Computed values

Calculations on Ta₂Si (I4/mcm) (+3% (001) biaxial strain, out-of-plane dimension fixed) with hybrid DFT (HSE06) yield a D(E) averaged from about 0.2 eV below to about 0.2 eV above E_F of 0.382 states/eV per atom, an energy relative to the unstrained structure of 44.72 meV per atom and a mean in-plane stress (negative in compression) of 14.22 GPa.

Calculations on HgInPTe (R3m) (-1.5% biaxial strain in the (10-10) plane) with DFT-LDA yield a D(E) averaged from about 0.2 eV below to about 0.2 eV above E_F of 0.037 states/eV per atom, an energy relative to the unstrained structure of 3.965 meV per atom and a mean in-plane stress (negative in compression) of -1.448 GPa.

Calculations on PtZn2 (I4/mmm) (on the lattice of PtAu2) with HSE12+SOC yield a D(E) averaged from about 0.2 eV below to about 0.2 eV above E_F of 0.281 states/eV per atom.

With hybrid DFT (HSE06), we obtain for CdCuOS (P4/nmm) (-1.5% biaxial strain in the (100) plane) a D(E) averaged from about 0.2 eV below to about 0.2 eV above E_F of 0.164 states/eV per atom and a mean in-plane stress (negative in compression) of -1.049 GPa.

Calculations on ZrVB₄ (P6/mmm) (in the TaVB₄ lattice) with HSEsol+SOC yield a D(E) averaged from about 0.2 eV below to about 0.2 eV above E_F of 0.229 states/eV per atom.

With hybrid DFT (HSE06), we obtain for CoCuAl2 (Cmme) (on the lattice of IrCuAl2) a D(E) averaged from about 0.2 eV below to about 0.2 eV above E_F of 0.082 states/eV per atom.

Calculations on Nb6InSn (Pm-3) (-1% uniaxial strain along [001]) with r2SCAN+rVV10 yield a D(E) averaged from about 0.2 eV below to about 0.2 eV above E_F of 1.397 states/eV per atom, an energy relative to the unstrained structure of 0.503 meV per atom and a uniaxial stress (tension positive) of -1.304 GPa.

Calculations on Pb2Fe2OS2F2 (I4/mmm) with DFT (r2SCAN) (remark: doubtful: the run may have ended in a false, metastable or unconverged electronic or spin state) yield a D(E) averaged from about 0.2 eV below to about 0.2 eV above E_F of 0.229 states/eV per atom and a spin polarisation near the Fermi level of -99.87 %.